Computed values

PET-OMat-S (machine-learned potential) run on FeIr3 (P63/mmc, no. 194) (remark: not the ground state) finished: average volume per atom = 13.9 Å³ per atom
DFT-LDA run on ordered YTaGe0.5Si0.5 (P4mm, no. 99) finished: average volume per atom = 19.9 Å³ per atom
GGA-PBEsol run on ordered Mg0.25Hg0.5Zn0.25Te (R3m, no. 160) finished: average volume per atom = 32.5 Å³ per atom
r²SCAN run on Na2PbGeTe3Se (Cm, no. 8) finished: average volume per atom = 30.4 Å³ per atom
SevenNet-0 (machine-learned potential) run on NaBa2AgBr6 (R3, no. 146), at a pressure of 2 GPa finished: average volume per atom = 31.8 Å³ per atom
SevenNet-l3i5 (machine-learned potential) run on Ag3SO4F (P-43m, no. 215) finished: average volume per atom = 14.6 Å³ per atom
r2SCAN+D4 run on BeHg4S4Se (R3m, no. 160) finished: average volume per atom = 23.9 Å³ per atom
rVV10 run on LuClI2 (P21/m, no. 11) finished: average volume per atom = 34.1 Å³ per atom